{"compound": "rutile RhO2", "experiment": "density = 7.2 g/cm³ (tetragonal, 298 K)", "method": "DFT-r2SCAN", "density [g/cm³]": 7.18, "energy above competing phases [meV/atom]": -211, "cohesive energy [eV/atom]": 4.65, "states at Fermi level [per eV per atom]": 0.43}
{"compound": "M-LiTa3O8", "method": "DFT-r2SCAN", "depth of the self-trapped electron's level [eV]": 0.79, "electron self-trapping energy [eV]": 0.16, "depth of the level of an electron self-trapped on Ta [eV]": 0.79}
{"compound": "Fe3Al2Ge", "space_group": "C2/m", "system": "transition: Néel", "method": "r2SCAN disordered spins", "mean-field Néel temperature from disordered spins [K]": 754}
{"compound": "orthorhombic NbPt2Cu", "space_group": "Pmmn", "method": "DFT-r2SCAN", "net moment [μB/atom]": 0.00}